Calculated properties

Calculations on substitutional Ni on the Cd site in CdMg3Te4 (space group P-43m, no. 215) (chemically ordered alloy) with HSE06 (remark: this method missed its lab check) yield a highest thermodynamically stable charge state of 0.00 e and a minimum stable charge q_min of -1 e.
With r2SCAN+rVV10 with HSE06 band edges, we obtain for Ti in an interstitial position in Al2SbAs (space group P-4m2, no. 115) (chemically ordered alloy) (remark: a lower state may be missing; a further charge may be stable) a highest thermodynamically stable charge state of 2 e and a minimum stable charge q_min of 0.00 e.